DFT results

We ran r2SCAN on HSE06 geometries on a defect pair of a lutetium atom occupying a hafnium lattice site and a zirconium atom occupying a hafnium lattice site in monoclinic HfO$_{2}$ (0 charge state, S = 1/2, symmetry close to C1) and found that its net spin on all the Hf atoms is -0.04 electrons, its net spin on all the Lu atoms is 0.01 electrons, its net spin on all the O atoms is 1.03 electrons and its net spin on all the Zr atoms is 0.00 electrons.
We ran r2SCAN on HSE06 geometries on a defect pair of a strontium atom occupying a hafnium lattice site and a tungsten atom occupying a hafnium lattice site in HfZrO$_{4}$ in No. 7 (polar orthorhombic phase, Hf/Zr in alternating (001) planes, q = -2, S = 1, approx. C1 symmetry) and found that its net spin on all the Hf atoms is 0.02 electrons, its net spin on all the O atoms is 0.43 electrons, its net spin on all the Sr atoms is 0.00 electrons, its net spin on all the W atoms is 1.46 electrons and its net spin on all the Zr atoms is 0.08 electrons.